Q: What does DD-r2SCAN give for C on O's site next to Sn on Hf's site in monoclinic HfO2 (space group P21/c) (on the O site with 3 Hf neighbours at a mean 2.08 Å, net spin 0 μB at charge +2 and 1 μB at charge +1, in a metastable form at charge +2) (remark: a lower electronic state was found; one charge is never the lowest (negative U); such barriers missed their lab check, and real ones can be far lower)?
A: The classical electron capture barrier at charge +2 from the configuration coordinate diagram is 1.42 eV and the electron capture barrier from Marcus theory (initial charge state +2) is 1.25 eV.

Task: estimate the r²SCAN result for a carbon–carbon defect pair (C_Si–C_Si) in diamond cubic elemental silicon (space group Fd-3m) (net spin moment: 1 μB for charge -1, 0 μB for charge -2) (remark: the pair isn't bound at some charges; such barriers missed their lab check, and real ones can be far lower).
Answer: classical electron capture barrier at charge -1 from the configuration coordinate diagram 0.01 eV, electron capture barrier from Marcus theory (initial charge state -1) 0.01 eV and activation barrier for capture of a hole at charge -2, Marcus model 1.23 eV